Calculated properties

Co3Ga2Ge (Cmmm), +3.6% shear strain between [100] and [001] by HSE06 → net spin moment 0.4 μB/atom
Ba3SiO (Imma), at 4.5 GPa by r2SCAN → distance from oxygen to the furthest atom in its first coordination sphere 2.665 Å, ΔV/V -8.647 %